Formula  Symmetry  Theory  Average DOS within approximately ±0.4 eV of the Fermi level [states/eV per atom]
intermetallic WV4Al  F-43m  HSE06  0.965